Calculated properties

formula, space group, system, functional, remark, m_h* (harmonic average over directions) [m0]
ordered Sn₀.₂₅Si₀.₇₅, "P4̄m2, tetragonal", +1.5% biaxial strain in the (001) plane, GGA-PBEsol, doubtful: the gap is so narrow that the bands may be inverted, 0.158